Calculated properties

r²SCAN gives YPd2Al [R-3m, #166] an enthalpy of formation of -0.92 eV/atom.